{"compound": "BiSbBr6", "system": "sheet", "method": "PBE+D3(BJ)", "ionization energy [eV]": 6.76}
{"compound": "HfSe2O6", "space_group": "No. 14", "method": "DFT-PBE", "shear modulus (Hill average) [GPa]": 18.32, "Young's modulus (Hill average) [GPa]": 45.17, "Poisson's ratio (Hill average)": 0.233, "longitudinal speed of sound in a polycrystal [km/s]": 3.338, "transverse speed of sound in a polycrystal [km/s]": 1.970}
{"compound": "B2 LiMg", "system": "under 6 GPa", "method": "revPBE", "remark": "without LO-TO splitting", "highest zone-center phonon frequency [cm-1]": 381}
{"compound": "SnS2", "system": "isolated sheet", "method": "HSE06@PBE", "electron affinity [eV]": 5.02}